We ran DFT-r2SCAN on La3Y3P2S4 in Cm and found that its D_calc is 5.042 g/cm^3, its average nearest-neighbor distance is 2.816 Å, its unit-cell parameter a is 7.071 Å, its lattice parameter b is 12.22 Å, its unit cell dimension c is 7.053 Å and its cell angle beta (conventional cell) is 109.3 degrees.
We ran DFT-PBEsol on Ni₄Te₃SO₄ in I4mm, #107 and found that its D_calc is 6.077 g/cm^3, its average nearest-neighbor distance is 2.085 Å, its unit-cell parameter a is 5.283 Å, its unit cell dimension c is 13.97 Å, its average Te nearest-neighbor distance is 2.499 Å and its average S nearest-neighbor distance is 2.183 Å.